Computed values

- TiNi6Pb [P4/mmm]: r2SCAN electronic DOS in a window of about ±0.2 eV centered on the Fermi energy 0.450 states/eV per atom, Voigt–Reuss–Hill shear modulus 82.55 GPa, Hill Young's modulus E_H 215.5 GPa, c11 268.8 GPa, c12 145.6 GPa, c13 144.1 GPa
- VRh [Cmmm], -1.5% uniaxial strain along [010]: vdW-DF3-opt2 electronic DOS in a window of about ±0.2 eV centered on the Fermi energy 0.800 states/eV per atom, avg. Fermi velocity v_F 2.707 10⁵ m/s